{"compound": "(014)-oriented Ti4Ge3Si surface", "space_group": "#11", "system": "Ti4Ge3Si termination above Ti4Ge3Si", "method": "r2SCAN meta-GGA", "surface energy [J/m²]": 1.23}
{"compound": "(001)-oriented HfBaTe3 surface", "space_group": "#62", "system": "Te termination above Ba, from the bulk band edges", "method": "HSE06 hybrid DFT", "ionization potential [eV]": 4.26}